DFT results

1. Th7Co4Ge2Si7 in Pm, No. 6, compare: mixture: LDA volume in LDA 19.56 Å³ per atom, formation energy in LDA -0.783 eV per atom, largest moment on an atom in LDA 0.00 μB
2. GeAs in C2/c, (001) surface: r2SCAN surface energy 0.03 J/m²
3. K40Cu7PO16Se8 in Fmm2: r2SCAN volume 27.1 Å³ per atom
4. CuAu7(SeO3)8 in P-1, No. 2: HSE06 calculated band gap 0.94 eV
5. ordered InSb0.25As0.75 in Cmcm, No. 63: HSE06 calculated least direct gap 0.43 eV, calculated band gap with spin-orbit coupling 0.31 eV
6. MoTc2Si in Fm-3m: r2SCAN calculated band gap 0.00 eV
7. (110) Ba2Ca3B2C3N4 surface in Fmmm, No. 69: r2SCAN (remark: may be polar) surface energy 1.31 J/m²
8. PdRuSbTe3 in Pm, No. 6: r2SCAN+rVV10 formation energy -0.35 eV per atom
9. rubidium copper hafnium sulfide (RbCuHfS3) in Cmcm, No. 63: r2SCAN formation energy -1.48 eV per atom
10. (001) intermetallic MgV10Cu7 surface in Amm2, No. 38: RPBE (remark: on the MgCu side of (001), C next to Cu, O to Cu and Mg) energy of CO2's fragments side by side in RPBE -0.26 eV
11. (114) intermetallic Ti2NbAl surface in I4/mmm, No. 139: r2SCAN surface energy 2.22 J/m²
12. (10-10) langasite-type Ca3Ga3TaSi2O14 surface, against: SiC: r2SCAN semilocal ionisation energy 7.92 eV, semilocal electron affinity 3.17 eV
13. ordered Cs0.5Li0.5Sn in R-3m, No. 166: r2SCAN+rVV10 mean surface energy of the equilibrium shape 0.41 J/m², flatness of the equilibrium shape 1.08, elongation of the equilibrium shape 1, sphericity of the equilibrium shape 0.96, formation energy of a 5 nm particle -0.241 eV per atom
14. CsZr6BCl14 in Cmce, No. 64, neutral chlorine-site vacancy, at the Cl-rich extreme: r2SCAN+rVV10 formation energy 4.51 eV
15. Mg2SeF2 in I41/amd, (116) surface: r2SCAN surface energy 0.50 J/m²
16. lithium barium magnesium silicide (Li2BaMg2Si2) in R-3m, No. 166: r2SCAN+rVV10 bulk modulus 43 GPa